Computed values

bare Mo(110) slab, O atom (in C11H10Co2O5; bonded to C, and to Mo of the surface; one of 2 alike) of the adsorbed product of the step CCTBA → CO* + C11H10Co2O5* (CCTBA dissociates at its Co-C bond), coverage 0.89 per nm²
functional: r²SCAN on r²SCAN+rVV10 geometries
remark: the product may have lower forms
Bader charge on O in the ground state: -1.15 e
O Bader charge (core-hole state, incl. hole charge): -0.77 e
adsorbate Bader electron gain in the core-hole state (overstates charge transfer): 0.89

(010) β-Ga₂O₃ hydroxylated to 5.8 bridging and 5.8 terminal OH/nm², surface O atom (bonded to H and Ga, and to Ga of the adsorbate; 0.3 Å below the adsorbate-free surface's top heavy atom) beside the adsorbed product of the step O-GaEt2* + N2O → O-GaEt(OEt)* + N2 (earlier: GaEt3 binds at O-H and loses Et as C2H6), coverage 0.73 per nm²
functional: r²SCAN on r²SCAN+rVV10 geometries
remark: the product may have lower forms
Bader charge on O in the ground state: -1.30 e
O Bader charge (core-hole state, incl. hole charge): -0.85 e

(0001)-oriented hexagonal La₂O₃ with a hydroxylated surface carrying 10.0 OH sites per nm², surface O atom (bonded to 2 La, and to Ta of the adsorbate; 0.1 Å above the adsorbate-free surface's top heavy atom) beside the adsorbed product of the step O-H* + Ta(NMe2)5 → O-Ta(NMe2)4* + HNMe2, coverage 0.83 per nm²
functional: r²SCAN on r²SCAN+rVV10 geometries
remark: one of several forms of this termination; the surface is metastable, as it has a lower form; the product may have lower forms
Bader charge on O in the ground state: -1.23 e

monoclinic hafnium oxide, defect pair of Li in an interstitial position and a Sn substitutional on Hf (Liᵢ–Sn_Hf), charge -1
functional: r²SCAN
mean Bader charge per atom for 2 O atoms lying 1.9 Å from the defect center: -1.37 e
net Bader charge of one oxygen atom located 2.2 Å from the centre of the defect: -1.33 e
net Bader charge of one oxygen atom located 2.4 Å from the centre of the defect: -1.32 e
net Bader charge of one oxygen atom located 2.6 Å from the centre of the defect: -1.34 e
net Bader charge of one oxygen atom located 2.8 Å from the centre of the defect: -1.30 e
net Bader charge of one hafnium atom located 2.8 Å from the centre of the defect: 2.61 e

bare GaN(10-10), O atom (in OH; bonded to H, and to Ga of the surface) of reacted H2O (split into OH (on Ga) and H (on N)), coverage 1.01 per nm²
functional: r²SCAN on r²SCAN+rVV10 geometries
remark: other products may be lower
Bader charge on O in the ground state: -1.29 e
O Bader charge (core-hole state, incl. hole charge): -0.79 e
adsorbate Bader electron gain in the core-hole state (overstates charge transfer): 0.29

GaAs [F-43m], O on As's site at the coherent twin boundary on (111), a rotation twin, charge +1
functional: r²SCAN (VASP)
Bader charge on O at the site closest to the fault plane: -1.2 e
d_min(O–Ga) at the site closest to the fault plane: 2.016 Å
off-center displacement of O at the site closest to the fault plane: 0.53 Å
Bader charge of O far from the fault: -1.2 e
d_min(O–Ga) far from the fault: 2.021 Å
off-site shift Δr(O) at a site remote from the fault: 0.49 Å

hydroxylated anatase TiO2(001), with 4.7 terminal OH per nm², surface O atom (bonded to 2 Ti, and to Mo of the adsorbate; 0.9 Å below the adsorbate-free surface's top heavy atom) beside intact adsorbed MoO2Cl2, coverage 0.78 per nm²
functional: r²SCAN on r²SCAN+rVV10 geometries
remark: the real surface's full reconstruction is left out
Bader charge on O in the ground state: -1.15 e
O Bader charge (core-hole state, incl. hole charge): -0.75 e

monoclinic zirconia, defect pair of a Ti substitutional on Zr and a C substitutional on O (Ti_Zr–C_O), charge -2, on the O site with 4 Zr at 2.15 to 2.27 Å
functional: r²SCAN
net Bader charge of one oxygen atom located 2.2 Å from the centre of the defect: -1.34 e
net Bader charge of one oxygen atom located 2.3 Å from the center of the defect, for the lower-valued of 2 kinds of site there: -1.34 e
net Bader charge of one oxygen atom located 2.3 Å from the center of the defect, for the higher-valued of 2 kinds of site there: -1.26 e
net Bader charge of one oxygen atom located 2.4 Å from the centre of the defect: -1.27 e
mean Bader charge per atom for 2 Zr atoms lying 2.6 Å from the defect center: 2.52 e
net Bader charge of one zirconium atom located 2.9 Å from the centre of the defect: 2.53 e

single O atom inserted into amorphous TiB₂, in one cell, at the most stable site, with nearby atoms B 1.47, Ti 1.96, Ti 1.97, Ti 2.04 Å away
functional: r²SCAN
remark: a learned potential made the glass
QTAIM charge on O: -1.49 e
approximate partial volume of O: 8.3 Å3
largest single-atom displacement in the host matrix (species: B): 1.07 Å

α-cristobalite SiO₂(101) slab carrying 4.9 OCH₃ per nm² of surface, surface O atom (bonded to C and Si, and to Al of the adsorbate; 0.9 Å below the adsorbate-free surface's top heavy atom) beside reacted AlMe2Cl (split into CH3AlCl (on O) and C2H6 (with CH3 from the slab, with no bond to the surface)), coverage 0.61 per nm²
functional: r²SCAN on r²SCAN+rVV10 geometries
remark: other products may be lower
Bader charge on O in the ground state: -1.45 e
O Bader charge (core-hole state, incl. hole charge): -0.84 e

HfZrO4 [Pc], Y on Hf's site next to a vacancy of O, polar orthorhombic phase, Hf and Zr in alternate (001) planes, charge -1, on the O site with 2 Hf at 2.12 to 2.24 Å and 2 Zr at 2.15 to 2.26 Å, atom: O with 1 Zr at 2.05 Å, 1 Hf at 2.07 Å and 1 Y at 2.17 Å, 2.2 Å from the defect
functional: r²SCAN
remark: the vacancy's electrons may be shared out unevenly
ground-state Bader charge of O: -1.33 e
Δq_Bader(O) relative to the pristine bulk: -0.01 e

Ir(111)-(2×2) with 0.25 ML of O in fcc sites, surface O atom (bonded to Ir, and to C of the adsorbate; 0.9 Å above the adsorbate-free surface's top heavy atom) beside intact adsorbed CF3, coverage 0.98 per nm²
functional: r²SCAN on r²SCAN+rVV10 geometries
remark: a bond of the surface opens
Bader charge on O in the ground state: -1.15 e
O Bader charge (core-hole state, incl. hole charge): -0.70 e

alpha-alumina, defect pair of a Hf substitutional on Al and a C substitutional on O (Hf_Al–C_O), charge +1, atom: O with 3 Al at 1.81 to 2.12 Å and 1 Hf at 1.97 Å, 2.0 Å from the defect
functional: r²SCAN
ground-state Bader charge of O: -1.54 e
Δq_Bader(O) relative to the pristine bulk: 0.13 e

non-crystalline Si₂N₂O with 1.7 NH₂, 3.4 OH and 3.4 NH terminations per nm², O atom (in C2HF3O2; bonded to H and C; accepting an H bond from O) of reacted CF3COOH (inserted into a surface Si-N bond), coverage 0.85 per nm²
functional: r²SCAN on r²SCAN+rVV10 geometries
remark: one small patch, and a learned potential made the glass; the surface is metastable, as it has a lower form; other products may be lower
Bader charge on O in the ground state: -1.17 e
O Bader charge (core-hole state, incl. hole charge): -0.74 e
adsorbate Bader electron gain in the core-hole state (overstates charge transfer): 0.27

cubic scandium oxide, defect pair of a F substitutional on O and an Al substitutional on Sc (F_O–Al_Sc), charge -1, on the Sc site with 6 O at 2.12 Å
functional: r²SCAN
net Bader charge of one oxygen atom located 3.3 Å from the centre of the defect: -1.39 e
mean Bader charge per atom for 2 O atoms lying 3.4 Å from the defect center: -1.39 e
net Bader charge of one oxygen atom located 3.6 Å from the centre of the defect: -1.40 e
net Bader charge of one scandium atom located 3.8 Å from the centre of the defect: 2.06 e
net Bader charge of one scandium atom located 3.9 Å from the centre of the defect: 2.06 e
net Bader charge of one scandium atom located 4.3 Å from the centre of the defect: 1.95 e